Simulation summary

Task: estimate the r2SCAN+U result for Ruddlesden-Popper dicalcium manganate (I4<sub>1</sub>/acd).
Answer: formation energy per atom -2.8 eV atom⁻¹

Task: estimate the r2SCAN with HSE06 band edges result for a Si vacancy in BeSiAsP (Cc) (Δμ at the growth limit of lowest defect ΔH<sub>f</sub>) (remark: further charges may be stable).
Answer: defect formation energy at the valence band maximum (q = +2) 1.72 eV, defect formation energy at the valence band maximum (q = +1) 1.94 eV, defect formation energy at the valence band maximum (q = 0) 2.61 eV, defect formation energy at the valence band maximum (q = -1) 4.47 eV, defect formation energy at the valence band maximum (q = -2) 5.79 eV and defect formation energy at the valence band maximum (q = -3) 7.58 eV

Task: estimate the r2SCAN result for a (101) slab of PbAlO(BO<sub>3</sub>) (Pnma) (outermost layer O, subsurface B, Pb, 2 O, Pb and O).
Answer: calculated E<sub>gap</sub> at the surface 1.98 eV

Task: estimate the r2SCAN result for a (100) slab of tricobalt tetrasulfide (Fd-3m) (outermost layer half a plane of Co, subsurface 2 S, from the bulk band edges).
Answer: ionisation energy 5.8 eV

Task: estimate the r2SCAN+rVV10 with HSE06 band edges result for N on S's site in beta-GeS2 (P21/c) (site 4e at 0.07 0.17 0.6).
Answer: unpaired-spin count for q = +3 0.00, unpaired-spin count for q = +1 0.00, unpaired-spin count for q = 0 1 and unpaired-spin count for q = -1 0.00

Q: What does r2SCAN give for a (100) slab of Sr<sub>6</sub>Y<sub>2</sub>Al<sub>4</sub>O<sub>15</sub> (C2) (outermost layer O, subsurface O and SrYO, from the bulk band edges)?
A: The CBM depth below vacuum is 1.3 eV.

Q: What does r2SCAN+rVV10 give for a (010) slab of Y<sub>5</sub>GaS<sub>9</sub> (P-1) (outermost layer half a plane of S, subsurface S)?
A: The outward relaxation of surface S atoms relative to the slab center is -0.06 angstrom.

Q: What does r2SCAN give for a (001) slab of CoPt<sub>4</sub> (I4/mmm) (outermost layer Pt, subsurface Pt and Co)?
A: The atom-projected moment m of the Pt atoms closest to the surface is 0.15 μB and the atom-projected moment m of the Co atoms closest to the surface is 2.25 μB.

Task: estimate the r2SCAN+U result for a (100) slab of CrGeSbO<sub>6</sub> (P4<sub>2</sub>nm) (outermost layer 3 O, subsurface CrGeSb).
Answer: energy of occupied surface states above the valence band maximum 0.45 eV, surface LUMO depth below the bulk conduction band minimum 0.12 eV and tensile surface stress τ averaged over in-plane directions 1.7 N/m

Task: estimate the r2SCAN+rVV10 with HSE06 band edges result for Sb on the La site in LaSbS<sub>2</sub>Br<sub>2</sub> (P2<sub>1</sub>/c) (on the 4e position, fractional coordinates 0.38, 0.62, 0.26) (remark: further charges may be stable).
Answer: zero-phonon line (ZPL) for hole capture at q = -1 2.15 eV, Franck–Condon shift for hole capture at charge -1 0.77 eV, avg. phonon energy (h⁺ capture at q = -1) 13 meV, lower bound on the Huang–Rhys factor S for hole capture in charge state -1 61.1, classical barrier for nonradiative hole capture in charge state -1 0.62 eV and E<sub>em</sub> (radiative h⁺ capture, initial charge -1) 1.38 eV

Q: What does HSE06 give for P on S's site in Ca(SCN)2 (C2/c)?
A: The transition level ε(+3/+2) measured from the VBM is 0.25 eV, the transition level ε(+3/+2) measured down from the CBM is 4.35 eV, the transition level ε(+2/+1) measured from the VBM is 0.36 eV, the transition level ε(+2/+1) measured down from the CBM is 4.24 eV, the transition level ε(+1/0) measured from the VBM is 1.31 eV and the transition level ε(+1/0) measured down from the CBM is 3.29 eV.

Q: What does r2SCAN give for a (10-11) slab of Ba<sub>3</sub>ZnO<sub>4</sub> (R-3c) (outermost layer half a plane of O, subsurface Ba)?
A: The specific surface energy is 0.9 J/m^2.